{"formula": "4H-silicon carbide", "sg": "P63mc", "case": "Fe_{Si}, 4H polytype, charge -2, spin 2, on the hexagonal site of Si, about Cs symmetry, nucleus: C with 3 Si at 1.82 Å and 1 Fe at 2.04 Å, 2.04 Å from the atom with the most spin, mean of 2 alike", "xc": "r2SCAN on HSE06 geometries", "remark": "sensitive to the k-mesh; in a test radical the isotropic part was over 25% off the all-electron value", "¹³C Fermi contact term a [MHz]": -0.75, "¹³C anisotropic hyperfine parameter b (A∥ = a + 2b) [MHz]": 1.89}